With r²SCAN, we obtain for Ir as a dilute alloying solute in Ga1 N2 Ti4 (Cmcm) an E_sol(Ir_Ga) of -1.01 eV, an E_sol(Ir_Ga) at the solubility limit of 0.43 eV and a volume change per Ir atom substituting for Ga of 0.7 Å^3.